Calculated properties

With r2SCAN, we obtain for the Sc-Pt-Ni-In compound Sc4PtNi2In (space group R-3m, No. 166) a density of 7.045 g/cm³, a mean distance to the nearest neighbour of 2.772 Å, a lattice constant a of 4.648 Å, a lattice constant c of 22.95 Å and a mean distance from the In site to its 14 nearest neighbours of 3.036 Å.

With HSE06, we obtain for Na2InBiI6 (space group R3) (+1% biaxial strain in the (0001) plane, other dimensions held) (remark: doubtful: the k-points may have missed a band edge, or a crossing of bands) a mean electron mass of 0.79 electron masses.